Calculated properties

an N vacancy with added F near the interface of SiO2 on the polar faces of GaN, 5.9 Å into the GaN from interface 2, the N face, (000-1), of GaN against SiO2 by HSE06 hybrid DFT (remark: one site in one model; not checked against measurements) → ΔEb (positive if bound) with respect to F_i 4.9 Å deep in the GaN, EF at midgap(GaN) 4.70 eV, F binding energy, interstitial reference 4.9 Å into the GaN (positive = bound), n-type limit with EF at the GaN CBM 2.24 eV